{"compound": "Tb-Pt-Bi compound TbPtBi", "space_group": "F-43m, No. 216", "method": "hybrid DFT (HSE06)", "net moment [μB/atom]": 2.00}
{"compound": "Tl2Sc2As2O", "space_group": "I4/mmm", "method": "SCAN+rVV10", "theoretical band gap [eV]": 0.00}
{"compound": "manganese zinc germanide Mn3ZnGe2", "space_group": "P6/mmm, No. 191", "method": "DFT-PBEsol", "theoretical band gap [eV]": 0.00}
{"compound": "Lu-Ni-Ga-In compound Lu3NiGa2In3", "space_group": "P-62m, No. 189", "method": "PET-OMat-S (machine-learned potential)", "remark": "without LO-TO splitting", "top optical phonon [cm-1]": 193}
{"compound": "zinc hafnium oxide ZnHfO3", "space_group": "Pnma, No. 62", "method": "SevenNet-l3i5+D3(BJ) (machine-learned potential)", "energy of formation [eV/atom]": -2.65}
{"compound": "VTe", "space_group": "Cmcm", "system": "+2.4% uniaxial strain along [100], other dimensions held", "method": "hybrid DFT (HSE06)", "net moment [μB/atom]": 0.00}
{"compound": "CoNi3Se4", "space_group": "P-43m", "method": "DFT (r2SCAN)", "remark": "without LO-TO splitting", "top optical phonon [cm-1]": 282}
{"compound": "nickel copper germanide NiCu6Ge", "space_group": "P-6m2, No. 187", "method": "SevenNet-l3i5 (machine-learned potential)", "elastic constant C44 [GPa]": 39.03, "Poisson's ratio (Hill average)": 0.383, "longitudinal speed of sound in a polycrystal [km/s]": 4.977, "transverse speed of sound in a polycrystal [km/s]": 2.169, "elastic Debye temperature [K]": 318.2}
{"compound": "La-Fe-Ga compound LaFe2Ga", "space_group": "P6_3/mmc, No. 194", "method": "DFT (r2SCAN)", "shear modulus (Hill average) [GPa]": 37.95, "Young's modulus (Hill average) [GPa]": 97.33, "elastic constant C11 [GPa]": 168.9, "elastic constant C12 [GPa]": 56.55, "elastic constant C13 [GPa]": 39.91, "elastic constant C33 [GPa]": 93.50}
{"compound": "Ba2RuFeO6", "space_group": "Fm-3m", "method": "DFT (r2SCAN)", "net moment [μB/atom]": 0.80}
{"compound": "Re-Fe-Ni-Pd compound Re3Fe7Ni2Pd2", "space_group": "P4mm, No. 99", "method": "hybrid DFT (HSE06)", "theoretical band gap [eV]": 0.00}
{"compound": "titanium vanadium germanide TiVGe4", "space_group": "F222, No. 22", "system": "biaxially strained by +2.4% in the (001) plane", "method": "DFT (r2SCAN)", "volume [Å³/atom]": 15.7}
{"compound": "SrZn4Ge3", "space_group": "P4/mmm", "method": "hybrid DFT (HSE06)", "elastic constant C33 [GPa]": 99.86, "elastic constant C44 [GPa]": 44.33, "Poisson's ratio (Hill average)": 0.273, "longitudinal speed of sound in a polycrystal [km/s]": 4.249, "transverse speed of sound in a polycrystal [km/s]": 2.375, "elastic Debye temperature [K]": 291.6}
{"compound": "cobalt platinum nickel silicide Co2Pt5Ni3Si5", "space_group": "R3m, No. 160", "method": "DFT-PBEsol", "energy of formation [eV/atom]": -0.22}
{"compound": "Hf3MnPd12", "space_group": "P4/mmm", "system": "+1.5% shear strain between [001] and [110]", "method": "HISS", "density of states within about 0.4 eV of the Fermi level [states/eV per atom]": 0.169, "spin polarisation near the Fermi level [%]": 0.64}
{"compound": "Au-Cu-Al compound AuCu2Al", "space_group": "F-43m, No. 216", "method": "r²SCAN+rVV10", "remark": "doubtful: it includes the strain energy of another functional's geometry", "energy relative to the P4/mmm structure [meV/atom]": 6.07}